wurtzite zinc(II) sulfide [P6$_{3}$mc, no. 186] (ε$_{biax}$ = -1% in the (0001) plane) was studied in PBE, where its theoretical lowest direct band-gap energy E$_{dir}$ equals 2.095 eV. When unstrained ZnS (2H, P63mc) is measured, the band gap is 3.91 eV (2 K, gap at Gamma). SnZnO2 [Pmma] was studied in HSE06, where its theoretical lowest direct band-gap energy E$_{dir}$ equals 0.679 eV. Within GW (G0W0@PBE), Sn$_{2}$KRbO$_{3}$ [R$\bar{3}$m, no. 166] is found to have a theoretical lowest direct band-gap energy E$_{dir}$ of 1.629 eV. Within GLLB-SC, Y$_{4}$N$_{3}$F$_{3}$ [P2/m, no. 10] is found to have a theoretical lowest direct band-gap energy E$_{dir}$ of 2.989 eV. Within r2SCAN+rVV10, AgNa$_{3}$H$_{4}$O$_{4}$ [Cm, no. 8] (-2.25% [010] uniaxial strain) is found to have a theoretical lowest direct band-gap energy E$_{dir}$ of 1.686 eV. Ge2TeSe [R3m] (-1% biaxial strain in the (0001) plane) was studied in PBE0, where its theoretical lowest direct band-gap energy E$_{dir}$ equals 1.079 eV. Within B3LYP, ordered Zr$_{0.5}$Ti$_{0.5}$Se$_{2}$ [P2$_{1}$/m, no. 11] is found to have a theoretical lowest direct band-gap energy E$_{dir}$ of 1.558 eV. Within GW (G0W0@PBE), ordered In$_{0.5}$Ga$_{0.5}$YN$_{2}$ [P$\bar{4}$2m, no. 111] is found to have a theoretical lowest direct band-gap energy E$_{dir}$ of 1.015 eV.